Calculations on Mo substituting for Ru (next to 4 Al and 4 Ti) in Ti2Ru3IrAl2 in P4/mmm (1 in 12) with N12 (remark: doubtful: it includes the strain energy of another functional's geometry) yield an energy of substitution of 2.09 eV. Calculations on substitutional tantalum on the palladium site in cubic palladium diselenide (1 out of 8) with WC (remark: doubtful: it includes the strain energy of another functional's geometry) yield an energy of substitution of -0.48 eV. With PET-OMAD-S (machine-learned potential), we obtain for Ge substituting for Sn (site 1 of 2) in InSn3Te4 in P4/mmm (1 in 12) an energy of substitution of 0.47 eV. With SevenNet-l3i5 (machine-learned potential), we obtain for substitutional gold on the zirconium site in AlB2-type zirconium boride in P6/mmm (1 out of 8) an energy of substitution of 5.49 eV. Calculations on substitutional bromine on the tellurium site in TlScTe2 in R-3m (1 out of 14) with r2SCAN+SOC (remark: doubtful: it includes the strain energy of another functional's geometry) yield an energy of substitution of -0.18 eV. Calculations on substitutional rhodium on the tungsten site in delta-tungsten mononitride in P-6m2 (1 out of 18) with PET-MAD-S 1.6 (machine-learned potential) yield an energy of substitution of 0.40 eV. Calculations on substitutional sulfur on the tellurium site in CdI2-type hafnium(IV) telluride (1 out of 18) with HSE06+D3(BJ) yield an energy of substitution of -1.16 eV. With r2SCAN+rVV10, we obtain for substitutional antimony on the chromium site in CrTa2 in I4/mmm (1 out of 9) an energy of substitution of 0.28 eV.